First-principles data

the second transition state in the aqueous oxidation of the Ge-Ge bond of Ge(GeH3)(OH)2-GeH3 (a cluster model of germanium) by peracetic acid (3 further explicit waters, etchant at 1 mol/L, multistep oxidation; at this point: Ge-O forms, Ge-Ge breaks and O-O breaks) was studied in B3LYP-D4/C-PCM, where its r(Ge–Ge_leaving) equals 2.563 angstrom and its imaginary frequency magnitude equals 489 cm⁻¹. the first intermediate in the aqueous oxidation of the Ge-Ge bond of GeF3-GeH3 (a cluster model of germanium) by HO2⁻ (3 further explicit waters, etchant at 1 mol/L, multistep oxidation; at this point: adduct) was studied in B3LYP-D4/C-PCM, where its r(Ge–Ge_leaving) equals 2.438 angstrom, its length of the new Ge-O bond equals 1.853 angstrom and its ∠(new ligand–central atom–leaving group) equals 128 degrees. the second transition state in the aqueous oxidation of the Ge-Ge bond of Ge(GeH3)2F-GeH3 (a cluster model of germanium) by HO2⁻ (3 further explicit waters, etchant at 1 mol/L, multistep oxidation; at this point: Ge-O forms, Ge-Ge breaks and O-O breaks) was studied in B3LYP-D4/C-PCM, where its r(Ge–Ge_leaving) equals 2.622 angstrom and its imaginary frequency magnitude equals 481 cm⁻¹. the first intermediate in the aqueous cleavage of the Ge-Ge bond of Ge(GeH3)(OH)2-GeH3 (a cluster model of germanium) by HF with H3O⁺ (3 further explicit waters, etchant at 1 mol/L, its parts already together, associative path; at this point: adduct) was studied in B3LYP-D4/C-PCM, where its r(Ge–Ge_leaving) equals 2.452 angstrom, its length of the new Ge-F bond equals 1.824 angstrom and its ∠(new ligand–central atom–leaving group) equals 114 degrees. Within B3LYP-D4/C-PCM, the second transition state in the aqueous oxidation of the Ge-Ge bond of GeH2F-GeH3 (a cluster model of germanium) by peracetic acid (3 further explicit waters, etchant at 1 mol/L, multistep oxidation; at this point: Ge-O forms, Ge-Ge breaks, O-O breaks and 2 H transfers) is found to have a r(Ge–Ge_leaving) of 2.561 angstrom and an imaginary frequency magnitude of 505 cm⁻¹. the second intermediate in the aqueous cleavage of the Ge-Ge bond of Ge(GeH3)2(OH)-GeH3 (a cluster model of germanium) by OH⁻ (3 further explicit waters, etchant at 1 mol/L, associative path; at this point: with the bond broken and a new group on the center) was studied in B3LYP-D4/C-PCM, where its r(Ge–Ge_leaving) equals 4.252 angstrom. Within B3LYP-D4/C-PCM, the first transition state in the aqueous cleavage of the Ge-Ge bond of GeH(GeH3)2-GeH3 (a cluster model of germanium) by F⁻ (3 further explicit waters, etchant at 1 mol/L, direct path with no adduct; at this point: Ge-F forms and Ge-Ge breaks) is found to have a r(Ge–Ge_leaving) of 3.624 angstrom, an imaginary frequency magnitude of 132 cm⁻¹, an incipient Ge–F bond length of 1.860 angstrom and an attack angle relative to the bond to the leaving group of 168 degrees.